First-principles data

Formula & Functional & Remark & Formation energy referenced to solid Mo and gas-phase HI and H$_{2}$ [eV] \\
\hline
MoI$_{2}$ adsorbed on the Mo(321) surface & optB88-vdW//rev-vdW-DF2 & the same calculation in rev-vdW-DF2 missed its lab check; some starts fell apart, so it may be short-lived & -4.99 \\